Simulation summary

r²SCAN run on InGaPSb (P2221) finished: lattice constant a = 6.016 Å, lattice constant b = 6.037 Å, lattice constant c = 5.982 Å, density = 5.156 g/cm³, mean distance to the nearest neighbour = 2.529 Å, mean distance from P to its 4 nearest neighbours = 2.519 Å